DFT results

Within HSE06 on r²SCAN geometries, substitutionally Al-doped MgZnO$_2$ (Pmc21, 6.25% of Mg sites, 1.3×10²¹ cm⁻³) (ordered alloy, periodically repeated neutral dopants, lattice constants fixed at the undoped r2SCAN values, no SOC) (remark: not checked against measurements) is found to have a dopant scattering potential for electrons (rms matrix element times cell volume, between states 0.74 Å⁻¹ apart and 1.26 eV from the band edge) of 31 eV Å³.
S-substituted InN (P63mc, N-site dopant fraction 1.39%, dopant density 4.5×10²⁰ cm⁻³) (periodic charge-neutral doping, pristine r2SCAN lattice constants, SOC not included) was studied in LAK on r²SCAN geometries (remark: not checked against measurements), where its dopant scattering potential for electrons (rms matrix element times cell volume, between states 0.37 Å⁻¹ apart and 0.90 eV from the band edge) equals 29 eV Å³.